Q: What does rVV10 give for WMo$_{2}$NbSe$_{8}$ in P3m1, #156?
A: The mass per unit volume is 7.010 g/cm3, the average distance from each atom to its closest neighbor is 2.587 angstrom, the unit-cell parameter a is 3.392 angstrom, the c is 26.16 angstrom and the Nb-site bond length averaged over the 6 nearest neighbours is 2.616 angstrom.

Task: estimate the r2SCAN meta-GGA result for La$_{3}$In$_{4}$Ge$_{2}$ in C2/m, #12.
Answer: mass per unit volume 6.756 g/cm3, average distance from each atom to its closest neighbor 2.876 angstrom, unit-cell parameter a 12.26 angstrom, lattice parameter b 4.539 angstrom, c 9.156 angstrom and angle β between the conventional lattice vectors a and c 99.77 degrees

Q: What does r2SCAN meta-GGA give for Ca$_{5}$Pb$_{4}$Al in P4/mmm, #123?
A: The mass per unit volume is 6.066 g/cm3, the average distance from each atom to its closest neighbor is 3.336 angstrom, the d$_{min}$(Al–first shell) is 3.203 angstrom and the largest Al–ligand distance in the first coordination shell is 3.203 angstrom.

Q: What does HSE06 hybrid DFT give for Co$_{4}$P$_{6}$N$_{12}$S in I$\bar{4}$3m, #217 (remark: not the ground state)?
A: The mass per unit volume is 3.768 g/cm3, the average distance from each atom to its closest neighbor is 1.727 angstrom, the unit-cell parameter a is 8.183 angstrom and the Co-site bond length averaged over the 3 nearest neighbours is 2.030 angstrom.

Q: What does r2SCAN meta-GGA give for Sr$_{3}$Fe$_{2}$PbO$_{9}$ in P$\bar{3}$m1, #164?
A: The mass per unit volume is 6.419 g/cm3, the average distance from each atom to its closest neighbor is 2.089 angstrom, the unit-cell parameter a is 5.594 angstrom, the c is 6.927 angstrom and the Sr-site bond length averaged over the 12 nearest neighbours is 2.809 angstrom.

Task: estimate the r2SCAN meta-GGA result for Rb$_{2}$NaTa$_{3}$S$_{9}$ in P$\bar{3}$m1, #164.
Answer: mass per unit volume 4.979 g/cm3, average distance from each atom to its closest neighbor 2.623 angstrom, unit-cell parameter a 6.858 angstrom, c 8.396 angstrom and S-site bond length averaged over the 2 nearest neighbours 2.424 angstrom

Task: estimate the HSE06 hybrid DFT result for BaAl$_{2}$HfO$_{6}$ in R32, #155.
Answer: mass per unit volume 7.198 g/cm3, average distance from each atom to its closest neighbor 1.989 angstrom, unit-cell parameter a 5.329 angstrom, c 13.11 angstrom and Hf-site bond length averaged over the 3 nearest neighbours 2.050 angstrom

Task: estimate the r2SCAN meta-GGA result for BiTe in P6$_{3}$/mmc, #194.
Answer: mass per unit volume 8.388 g/cm3, average distance from each atom to its closest neighbor 3.251 angstrom, unit-cell parameter a 4.243 angstrom, c 8.549 angstrom and shortest Bi nearest-neighbor distance 3.251 angstrom
In the lab, BiTe (tsumoite, P-3m1) shows a density of 8.16 g/cm³ (measured specific gravity).

Task: estimate the GGA-PBEsol result for ZnSiPBi in Cc, #9.
Answer: mass per unit volume 5.859 g/cm3, average distance from each atom to its closest neighbor 2.389 angstrom, unit-cell parameter a 8.212 angstrom, lattice parameter b 8.238 angstrom, c 6.838 angstrom and angle β between the conventional lattice vectors a and c 125.2 degrees

Q: What does r2SCAN meta-GGA give for TiNb3S6Se2 in R-3m?
A: The mass per unit volume is 4.572 g/cm3, the average distance from each atom to its closest neighbor is 2.479 angstrom, the unit-cell parameter a is 7.025 angstrom, the c is 17.26 angstrom and the Nb-site bond length averaged over the 6 nearest neighbours is 2.514 angstrom.

Task: estimate the r²SCAN+D3(BJ) result for Nb3ReS8 in No. 187.
Answer: mass per unit volume 5.253 g/cm3, average distance from each atom to its closest neighbor 2.447 angstrom, unit-cell parameter a 3.309 angstrom, c 24.05 angstrom and Nb-site bond length averaged over the 6 nearest neighbours 2.464 angstrom

Task: estimate the r2SCAN meta-GGA result for NaRuS$_{2}$ in P$\bar{3}$m1, #164.
Answer: mass per unit volume 4.403 g/cm3, average distance from each atom to its closest neighbor 2.516 angstrom, unit-cell parameter a 3.610 angstrom, c 6.289 angstrom and Ru-site bond length averaged over the 6 nearest neighbours 2.404 angstrom

Q: What does r2SCAN meta-GGA give for Mg4LaGe3 in P4/mmm?
A: The mass per unit volume is 4.289 g/cm3, the average distance from each atom to its closest neighbor is 2.750 angstrom, the unit-cell parameter a is 4.481 angstrom, the c is 8.754 angstrom and the Ge-site bond distance averaged over the first neighbor shell is 2.691 angstrom.

Task: estimate the r2SCAN meta-GGA result for La$_{2}$CoIr$_{3}$B$_{4}$C$_{2}$ in P4$_{2}$/nnm, #134.
Answer: mass per unit volume 10.62 g/cm3, average distance from each atom to its closest neighbor 1.946 angstrom, unit-cell parameter a 5.418 angstrom and c 10.45 angstrom

Q: What does r2SCAN meta-GGA give for WNb$_{2}$ in P$\bar{1}$, #2?
A: The mass per unit volume is 11.93 g/cm3, the average distance from each atom to its closest neighbor is 2.768 angstrom, the unit-cell parameter a is 2.819 angstrom, the lattice parameter b is 5.396 angstrom, the c is 7.059 angstrom and the Nb-site bond length averaged over the 8 nearest neighbours is 2.819 angstrom.

Q: What does r2SCAN meta-GGA give for CoIrAgAl$_{3}$ in I4/mmm, #139?
A: The mass per unit volume is 8.805 g/cm3, the average distance from each atom to its closest neighbor is 2.558 angstrom, the unit-cell parameter a is 4.040 angstrom and the Ir-site bond length averaged over the 8 nearest neighbours is 2.529 angstrom.

Task: estimate the r2SCAN meta-GGA result for BaCd$_{3}$O$_{4}$ in Cmmm, #65.
Answer: mass per unit volume 7.475 g/cm3, average distance from each atom to its closest neighbor 2.404 angstrom, unit-cell parameter a 6.945 angstrom, lattice parameter b 9.840 angstrom, c 3.501 angstrom and Cd-site bond length averaged over the 6 nearest neighbours 2.427 angstrom

Task: estimate the r2SCAN meta-GGA result for Sc$_{4}$FeSeS$_{2}$ in P2/m, #10.
Answer: mass per unit volume 4.185 g/cm3, average distance from each atom to its closest neighbor 2.469 angstrom, unit-cell parameter a 6.626 angstrom, lattice parameter b 3.537 angstrom, c 6.678 angstrom and angle β between the conventional lattice vectors a and c 106.2 degrees

Q: What does r2SCAN meta-GGA give for BaNiO3 (barium nickelate) in #221?
A: The mass per unit volume is 6.756 g/cm3, the average distance from each atom to its closest neighbor is 2.119 angstrom, the unit-cell parameter a is 3.914 angstrom and the Ba-site bond length averaged over the 12 nearest neighbours is 2.768 angstrom.

Q: What does GGA-PBEsol give for ordered ZnGa$_{0.5}$In$_{0.5}$ in Pmma, #51?
A: The mass per unit volume is 7.275 g/cm3, the average distance from each atom to its closest neighbor is 2.753 angstrom, the unit-cell parameter a is 4.138 angstrom, the lattice parameter b is 4.101 angstrom, the c is 8.480 angstrom and the In-site bond length averaged over the 12 nearest neighbours is 3.075 angstrom.

Q: What does r2SCAN meta-GGA give for CrPt2Cu in P4/mmm?
A: The mass per unit volume is 15.19 g/cm3, the average distance from each atom to its closest neighbor is 2.659 angstrom, the unit-cell parameter a is 2.765 angstrom, the c is 7.229 angstrom and the Cu-site bond length averaged over the 12 nearest neighbours is 2.692 angstrom.

Q: What does GGA-PBEsol give for TaCrNb$_{2}$C$_{4}$ in C2/m, #12?
A: The mass per unit volume is 9.269 g/cm3, the average distance from each atom to its closest neighbor is 2.145 angstrom, the unit-cell parameter a is 10.18 angstrom, the lattice parameter b is 3.114 angstrom, the c is 5.357 angstrom and the angle β between the conventional lattice vectors a and c is 100.0 degrees.

Task: estimate the GGA-PBEsol result for CoCu$_{5}$ in C2/m, #12.
Answer: mass per unit volume 9.322 g/cm3, average distance from each atom to its closest neighbor 2.498 angstrom, unit-cell parameter a 4.327 angstrom, lattice parameter b 7.554 angstrom, c 4.325 angstrom and angle β between the conventional lattice vectors a and c 108.3 degrees

Task: estimate the GGA-PBEsol result for MnAu$_{9}$Ni$_{2}$ in P4/mmm, #123.
Answer: mass per unit volume 17.13 g/cm3, average distance from each atom to its closest neighbor 2.790 angstrom, unit-cell parameter a 3.993 angstrom, c 11.82 angstrom and Ni-site bond length averaged over the 12 nearest neighbours 2.799 angstrom

Task: estimate the HSE06 hybrid DFT result for SrZnSi$_{2}$O$_{6}$ in R$\bar{3}$, #148.
Answer: mass per unit volume 4.206 g/cm3, average distance from each atom to its closest neighbor 1.873 angstrom, unit-cell parameter a 4.827 angstrom, c 17.91 angstrom and Si-site bond length averaged over the 3 nearest neighbours 1.770 angstrom

Task: estimate the GGA-PBEsol result for NbFe$_{3}$Te$_{4}$ in P$\bar{4}$3m, #215.
Answer: mass per unit volume 6.535 g/cm3, average distance from each atom to its closest neighbor 2.606 angstrom, unit-cell parameter a 5.807 angstrom and Fe-site bond length averaged over the 6 nearest neighbours 2.695 angstrom

Q: What does r2SCAN meta-GGA give for ordered Hg$_{0.2}$Cd$_{0.8}$S$_{0.4}$Te$_{0.6}$ in R3m, #160?
A: The mass per unit volume is 5.841 g/cm3, the average distance from each atom to its closest neighbor is 2.666 angstrom, the unit-cell parameter a is 4.450 angstrom, the c is 54.57 angstrom and the Cd-site bond length averaged over the 4 nearest neighbours is 2.714 angstrom.

Task: estimate the r2SCAN meta-GGA result for ScHf3C2Te2 in P3m1.
Answer: mass per unit volume 10.11 g/cm3, average distance from each atom to its closest neighbor 2.483 angstrom, unit-cell parameter a 3.522 angstrom, c 13.15 angstrom and Te-site bond length averaged over the 6 nearest neighbours 2.942 angstrom

Task: estimate the HSE06+D3 result for C2H7N3S2 in P-1.
Answer: mass per unit volume 1.644 g/cm3, average distance from each atom to its closest neighbor 1.187 angstrom, unit-cell parameter a 4.589 angstrom, lattice parameter b 6.955 angstrom, c 8.893 angstrom and S-site bond distance averaged over the first neighbor shell 1.686 angstrom

Q: What does r2SCAN meta-GGA give for Sc$_{2}$Bi$_{4}$O$_{9}$ in C2/m, #12?
A: The mass per unit volume is 7.320 g/cm3, the average distance from each atom to its closest neighbor is 2.143 angstrom, the unit-cell parameter a is 20.04 angstrom, the lattice parameter b is 3.408 angstrom, the c is 7.332 angstrom and the angle β between the conventional lattice vectors a and c is 104.2 degrees.

Task: estimate the GGA-PBEsol result for Sr$_{2}$Rh$_{2}$Co in Immm, #71.
Answer: mass per unit volume 6.929 g/cm3, average distance from each atom to its closest neighbor 2.724 angstrom, unit-cell parameter a 4.139 angstrom, lattice parameter b 5.381 angstrom, c 9.467 angstrom and Co-site bond length averaged over the 4 nearest neighbours 2.475 angstrom

Task: estimate the r2SCAN meta-GGA result for Sr2MgSn3 in Cm.
Answer: mass per unit volume 5.023 g/cm3, average distance from each atom to its closest neighbor 3.072 angstrom, unit-cell parameter a 11.89 angstrom, lattice parameter b 4.828 angstrom, c 7.942 angstrom and angle β between the conventional lattice vectors a and c 126.3 degrees